Simulation summary

Compound, Symmetry, Method, Result
francium nickel hydride (FrNiH), "Cmcm, no. 63", r²SCAN, lattice constant a 6.255 Å; lattice constant b 9.884 Å; lattice constant c 4.729 Å; density 6.424 g/cm³; mean distance to the nearest neighbour 2.126 Å
intermetallic Mg2LaPt2, "I4/mmm, no. 139", r²SCAN, lattice constant a 4.124 Å; lattice constant c 12.42 Å; density 9.081 g/cm³; mean distance to the nearest neighbour 2.801 Å